ScYAl2O6 (Imm2) was studied in r2SCAN, where its D_calc equals 4.806 g/cm³, its mean NN distance equals 1.934 Å, its unit-cell parameter a equals 5.175 Å, its b lattice parameter equals 7.383 Å, its cell parameter along the c axis equals 5.133 Å and its mean bond length between the Sc site and its 12 nearest neighbours equals 2.606 Å. Within PBE, Mo1 O9 W2 (P-3m1) (-0.8% uniaxial strain along [0001]) (remark: doubtful: the gap is so narrow that the bands may be inverted) is found to have an orientationally averaged effective hole mass (harmonic average) of 1.691 mₑ. Within PBEsol, Fe1 Mn1 O8 Ti4 (F-43m) (+1% biaxial strain in the (001) plane) is found to have a mean density of states in a window of roughly ±0.4 eV centred on E_F of 0.632 states/eV per atom, a spin polarisation in the vicinity of the Fermi level of -40.81 %, a largest local magnetic moment (spin contribution) of 4.173 Bohr magnetons, a strain energy per atom of 1.076 meV per atom and an average in-plane normal stress (+ tensile, − compressive) of 1.741 GPa. F3 K1 Pd1 (Pm-3m) was studied in r2SCAN, where its G_VRH equals 20.52 GPa, its VRH-averaged elastic modulus E equals 56.76 GPa, its elastic modulus C11 equals 133.9 GPa, its elastic modulus C12 equals 54.44 GPa, its elastic modulus C44 equals 12.75 GPa and its Voigt-Reuss-Hill Poisson ratio ν_VRH equals 0.383.